amorphous As41Ge24Te27Se8 was studied in r2SCAN+rVV10 (remark: a learned potential made the glass), where its harmonic heat capacity (500 K) equals 0.276 J/(g K) and its harmonic heat capacity (600 K) equals 0.277 J/(g K).
Within r2SCAN+rVV10, hafnium strontium oxynitride glass (Sr/(Hf+Sr) = 0.42, N/(N+O) = 0.35) (remark: a learned potential made the glass) is found to have a harmonic heat capacity (100 K) of 0.143 J/(g K), a harmonic heat capacity (150 K) of 0.199 J/(g K), a harmonic heat capacity (200 K) of 0.240 J/(g K), a harmonic heat capacity (250 K) of 0.269 J/(g K), a harmonic heat capacity (300 K) of 0.290 J/(g K) and a harmonic heat capacity (400 K) of 0.317 J/(g K).
amorphous Co64B27Mo9 was studied in r2SCAN (remark: a learned potential made the glass), where its harmonic heat capacity (500 K) equals 0.473 J/(g K) and its harmonic heat capacity (600 K) equals 0.483 J/(g K).
As0.2Te0.53S0.27 glass was studied in r2SCAN+rVV10 (remark: a learned potential made the glass), where its harmonic heat capacity (100 K) equals 0.198 J/(g K), its harmonic heat capacity (150 K) equals 0.229 J/(g K), its harmonic heat capacity (200 K) equals 0.245 J/(g K), its harmonic heat capacity (250 K) equals 0.254 J/(g K), its harmonic heat capacity (300 K) equals 0.260 J/(g K) and its harmonic heat capacity (400 K) equals 0.265 J/(g K).
Within r2SCAN+rVV10, amorphous Si73B27 oxynitride with 73% N (remark: a learned potential made the glass) is found to have a harmonic heat capacity (500 K) of 1.02 J/(g K) and a harmonic heat capacity (600 K) of 1.10 J/(g K).
Within r2SCAN+rVV10, amorphous Hf74La26 oxynitride with 41% N (remark: a learned potential made the glass) is found to have a harmonic heat capacity (100 K) of 0.121 J/(g K), a harmonic heat capacity (150 K) of 0.172 J/(g K), a harmonic heat capacity (200 K) of 0.210 J/(g K), a harmonic heat capacity (250 K) of 0.239 J/(g K), a harmonic heat capacity (300 K) of 0.259 J/(g K) and a harmonic heat capacity (400 K) of 0.286 J/(g K).
silicon-hydrogen glass (95 at.% Si and 5 at.% H, 2.243 g/cc) was studied in r2SCAN+rVV10 (remark: a learned potential made the glass), where its harmonic heat capacity (100 K) equals 0.302 J/(g K), its harmonic heat capacity (150 K) equals 0.471 J/(g K), its harmonic heat capacity (200 K) equals 0.596 J/(g K), its harmonic heat capacity (250 K) equals 0.682 J/(g K), its harmonic heat capacity (300 K) equals 0.740 J/(g K) and its harmonic heat capacity (400 K) equals 0.809 J/(g K).
silicon zirconium oxynitride glass (Zr/(Si+Zr) = 0.12, N/(N+O) = 0.72) was studied in r2SCAN+rVV10 (remark: a learned potential made the glass), where its harmonic heat capacity (500 K) equals 0.847 J/(g K) and its harmonic heat capacity (600 K) equals 0.905 J/(g K).
Al0.73Hf0.2Y0.07O1.6 glass was studied in r2SCAN+rVV10 (remark: a learned potential made the glass), where its harmonic heat capacity (100 K) equals 0.168 J/(g K), its harmonic heat capacity (150 K) equals 0.276 J/(g K), its harmonic heat capacity (200 K) equals 0.370 J/(g K), its harmonic heat capacity (250 K) equals 0.446 J/(g K), its harmonic heat capacity (300 K) equals 0.505 J/(g K) and its harmonic heat capacity (400 K) equals 0.585 J/(g K).
Within r2SCAN+rVV10, Ge0.18Sb0.06Se0.76 glass (remark: a learned potential made the glass) is found to have a harmonic heat capacity (500 K) of 0.304 J/(g K) and a harmonic heat capacity (600 K) of 0.306 J/(g K).
Sb0.18Te0.31Se0.51 glass was studied in r2SCAN+rVV10 (remark: a learned potential made the glass), where its harmonic heat capacity (500 K) equals 0.242 J/(g K) and its harmonic heat capacity (600 K) equals 0.243 J/(g K).
Si0.51Sr0.34Al0.15O1.58 glass was studied in r2SCAN+rVV10 (remark: a learned potential made the glass), where its harmonic heat capacity (100 K) equals 0.250 J/(g K), its harmonic heat capacity (150 K) equals 0.363 J/(g K), its harmonic heat capacity (200 K) equals 0.453 J/(g K), its harmonic heat capacity (250 K) equals 0.526 J/(g K), its harmonic heat capacity (300 K) equals 0.585 J/(g K) and its harmonic heat capacity (400 K) equals 0.671 J/(g K).
Within r2SCAN+rVV10, InGaOx glass (In:Ga = 61:39) (remark: a learned potential made the glass) is found to have a harmonic heat capacity (100 K) of 0.177 J/(g K), a harmonic heat capacity (150 K) of 0.258 J/(g K), a harmonic heat capacity (200 K) of 0.320 J/(g K), a harmonic heat capacity (250 K) of 0.366 J/(g K), a harmonic heat capacity (300 K) of 0.399 J/(g K) and a harmonic heat capacity (400 K) of 0.441 J/(g K).
Within r2SCAN+rVV10, Si0.21Sb0.13Te0.66 glass (remark: a learned potential made the glass) is found to have a harmonic heat capacity (100 K) of 0.171 J/(g K), a harmonic heat capacity (150 K) of 0.196 J/(g K), a harmonic heat capacity (200 K) of 0.210 J/(g K), a harmonic heat capacity (250 K) of 0.218 J/(g K), a harmonic heat capacity (300 K) of 0.222 J/(g K) and a harmonic heat capacity (400 K) of 0.228 J/(g K).
Al0.61Mg0.31Si0.08O1.39 glass was studied in r2SCAN+rVV10 (remark: a learned potential made the glass), where its harmonic heat capacity (500 K) equals 1.03 J/(g K) and its harmonic heat capacity (600 K) equals 1.08 J/(g K).
Ge0.17Te0.45Se0.38 glass was studied in r2SCAN+rVV10 (remark: a learned potential made the glass), where its harmonic heat capacity (100 K) equals 0.188 J/(g K), its harmonic heat capacity (150 K) equals 0.216 J/(g K), its harmonic heat capacity (200 K) equals 0.229 J/(g K), its harmonic heat capacity (250 K) equals 0.236 J/(g K), its harmonic heat capacity (300 K) equals 0.240 J/(g K) and its harmonic heat capacity (400 K) equals 0.244 J/(g K).